First-principles data

Task: estimate the PBEsol+DMFT result for tetragonal intermetallic SrRh₂Sn₂ (I4/mmm).
Answer: largest lasting moment of a d shell in the paramagnet 0.030 μB, largest instantaneous moment of a d shell 1.139 μB and mass enhancement of the quasiparticles 1.068

Q: What does PBEsol+DMFT give for a P atom occupying an O lattice site (2-fold site) in orthorhombic magnesium vanadium oxide (MgVO₃) (Cmcm) (1-in-18 replacement)?
A: The largest lasting moment of a d shell in the paramagnet is 1.017 μB and the largest instantaneous moment of a d shell is 1.592 μB.

Task: estimate the PBEsol+DMFT result for a neutral vacancy on the S sublattice (site 4 of 4) in hexagonal tungsten molybdenum vanadium sulfide (WMo₂VS₈) (P6̄m2) (simulation box of 36 atoms).
Answer: largest lasting moment of a d shell in the paramagnet 0.626 μB and largest instantaneous moment of a d shell 1.859 μB

Q: What does PBEsol+DMFT give for the tetragonal intermetallic MnNi₂Ga₃(110) surface (P4/mmm) (d_slab = 3.9 Å)?
A: The largest lasting moment of a d shell in the paramagnet is 3.797 μB and the largest instantaneous moment of a d shell is 3.895 μB.